HSE06 gives magnesium on the silver site (MgAg) (site 2 of 4) in HgAg$_4$Ge$_2$S$_7$ in Cc, no. 9 (1/8 substitution) a computed widest gap near the Fermi level of 1.432 eV and a computed gap between filled and empty levels of 0.000 eV. r2SCAN gives Ni$_2$PdFe$_2$Mn(110) surface in P4/mmm, no. 123 (5.5 Å thick film) a magnetic moment of 2.01 μB/atom. r2SCAN predicts that the (10-10) surface of Ta2Ni3Ge in P63/mmc (8.4 Å film) has a work function of 4.46 eV. PBEsol+DMFT predicts that Z-phase CrTaN in P4/nmm, no. 129 has a largest lasting moment of a d shell in the paramagnet of 0.094 μB, a largest instantaneous moment of a d shell of 1.871 μB and a mass enhancement of the quasiparticles of 1.192. PBEsol gives V substituting for Ti (8-fold site) in Ti5Si3 in P63/mcm (1 in 30) a density of states within about 0.4 eV of the Fermi level of 0.692 states/eV per atom. r2SCAN gives iron on the platinum site (FePt) in Pt$_2$B in P6$_3$/mmc, no. 194 (1/16 substitution) a substitution energy of 0.20 eV. MACE-MPA-0 (machine-learned potential) predicts that Ca6SnSiO2 in I4/mmm has a shear modulus (Hill average) of 43.59 GPa, a Young's modulus (Hill average) of 104.7 GPa, a highest zone-centre vibration of the computed cell of 349.1 cm⁻¹, a Poisson's ratio (Hill average) of 0.201, a longitudinal speed of sound in a polycrystal of 6.136 km/s and a transverse speed of sound in a polycrystal of 3.756 km/s. MS-B86bl predicts that CsLiTiF6 in P312 has a hole mass (harmonic mean over directions) of 2.816 m_e. r2SCAN predicts that arsenic on the niobium site (AsNb) in D022 Al$_3$Nb (1/9 substitution) has a substitution energy of 3.72 eV. PET-MAD-S 1.6+D3(BJ) (machine-learned potential) predicts that AuRb$_3$I$_2$ in I4/mmm, no. 139 has a lowest optical phonon at the zone centre (negative if imaginary) of 16.34 cm⁻¹. r2SCAN+SOC gives Cl substituting for F in a sheet of TiF (1 in 18) a density of states within about 0.4 eV of the Fermi level of 0.414 states/eV per atom. r2SCAN+SOC gives AlGa$_2$InP$_4$(11$\bar{2}$0) surface in P3m1, no. 156 (3.9 Å thick film) (remark: doubtful: it includes the strain energy of another functional's geometry) a surface energy of 0.63 J/m2. PBEsol gives Cu$_6$Y$_2$Ca in P6/mmm, no. 191 a volume of 17.9 Å³/atom. r2SCAN gives the (110) surface of Ti3IrO in Cmcm (11.4 Å film) a density of states within about 0.4 eV of the Fermi level of 0.774 states/eV per atom. LDA gives Co$_2$NbMg(110) surface in Fm$\bar{3}$m, no. 225 (6.3 Å thick film) a work function of 4.69 eV. PBEsol gives V3MnO8 in C2 (remark: not the ground state) a lattice constant a of 8.143 Å, a lattice constant b of 8.143 Å and a lattice constant c of 8.287 Å.